Calculated properties

According to r²SCAN+rVV10, a (100)-oriented surface of KTl5In6Se12 (space group P4/nbm) has a surface formation energy of 0.33 J/m2.

At the r²SCAN level, a (001)-oriented surface of TiW2O6 (space group Pbcn) shows a surface formation energy of 0.99 J/m2.

According to r²SCAN, a (031)-oriented surface of Nb6I13F (space group Aea2) (remark: may be polar) has a surface formation energy of 0.08 J/m2.

At the r²SCAN level, the (20-21) surface of Ba4Ca8H21F3 (space group P-62m) shows a surface formation energy of 0.47 J/m2.

At the r²SCAN level, the (10-1) surface of Na4Nb2S11 (space group C2) shows a surface formation energy of 0.09 J/m2.

At the r²SCAN+rVV10 level, a (001)-oriented surface of Ni22Ge7S4 (space group Amm2) shows a surface formation energy of 0.16 J/m2.

At the r²SCAN+rVV10 level, a (20-3)-oriented surface of Sb4As2Se3 (space group C2/m) shows a surface formation energy of 0.29 J/m2.

At the r²SCAN level, a (01-11)-oriented surface of HfTiW2C4 (space group P-3m1) shows a surface formation energy of 2.97 J/m2.

At the r²SCAN level, a (103)-oriented surface of LaTi3NbN5 (space group Pmm2) shows a surface formation energy of 1.42 J/m2.

At the r²SCAN level, a (100)-oriented surface of BiScO4 (space group I41/a) shows a surface formation energy of 0.55 J/m2.

At the r²SCAN+rVV10 level, the (110) surface of BaAl2Te4 (space group Fddd) shows a surface formation energy of 0.41 J/m2.

According to r²SCAN, a (100)-oriented surface of Sn(PO4)(OH)·H2O (space group P-1) has a surface formation energy of 0.44 J/m2.

At the r²SCAN level, a (100)-oriented surface of AlF3 (space group Pm-3m) shows a surface formation energy of 1.03 J/m2.

According to r²SCAN, a (110)-oriented surface of Pb2HfO6 (space group P2/c) has a surface formation energy of 1.16 J/m2.

At the r²SCAN+U level, a (112)-oriented surface of tetragonal scheelite BiVO4 shows a surface formation energy of 0.52 J/m2.

At the r²SCAN+rVV10 level, a (110)-oriented surface of MgGa2Te4 (space group I-4) (remark: may be polar) shows a surface formation energy of 0.57 J/m2.

At the r²SCAN level, a (100)-oriented surface of ZnAl2O4 spinel (space group Fd-3m) (remark: may be polar) shows a surface formation energy of 2.29 J/m2.

At the r²SCAN level, a (211)-oriented surface of Sr23HgZr4O32 (space group Amm2) shows a surface formation energy of 0.98 J/m2.

At the r²SCAN level, the (331) surface of LiMgZrAl (space group F-43m) shows a surface formation energy of 1.22 J/m2.

According to PBEsol, a (101)-oriented surface of MnSi2 (space group I4/mmm) has a surface formation energy of 1.63 J/m2.

According to r²SCAN+rVV10, a (001)-oriented surface of LiIn2Al2As3Se2 (space group I-4m2) has a surface formation energy of 0.50 J/m2.

At the r²SCAN level, the (116) surface of Ta4MoFe (space group P4/mmm) shows a surface formation energy of 3.05 J/m2.

According to r²SCAN, the (112) surface of TaNiPt2 (space group I4/mmm) (no spin) has a surface formation energy of 2.26 J/m2.

According to r²SCAN, a (112)-oriented surface of BaCoGa6 (space group P4/mmm) has a surface formation energy of 0.93 J/m2.